DFT results

r2SCAN meta-GGA predicts that yttrium niobate (YNbO4) in P2/c has a computed energy gap of 3.8 eV. Experiment gives YNbO4 (C2/c) an optical gap of 4.3 eV (luminescence excitation spectrum).
r2SCAN meta-GGA gives the (11-20) face of 3R-LaCuO2 (5.7 Å film) a computed energy gap of 2.0 eV.
DFT (PBEsol) predicts that In3P2As in P3m1 has a computed energy gap of 0.0 eV.
DFT (PBE) gives the (010) surface of BiSb3Se2Te4 in Cm (6.3 Å film) a computed energy gap of 0.6 eV.
MS2 gives the (11-20) face of Cu-Sn-Bi compound Cu2SnBi in P-6m2 (6.4 Å film) a computed energy gap of 0.0 eV.
HSE06@PBE gives Cd3SeTe2 in I-4m2 a computed energy gap of 1.3 eV.
HSE06 hybrid DFT predicts that ScIn2GaN4 in Cmmm has a computed energy gap of 1.5 eV.
DFT (PBE) gives the (0001) surface of Li5Sn2 in R-3m (13.2 Å film) a computed energy gap of 0.0 eV.
DFT-LDA predicts that Ge5C in P3m1 has a computed energy gap of 0.0 eV.
PBE+D3(BJ) predicts that an ultrathin sheet of As2Si3O9 in P63/m (1 layer) has a computed energy gap of 5.3 eV.
HSE06@PBE predicts that tin zinc hafnium oxide (SnZn3Hf4O12) in Im-3 has a computed energy gap of 4.8 eV.
r2SCAN meta-GGA gives Ge2CSi5 in Pm a computed energy gap of 0.0 eV.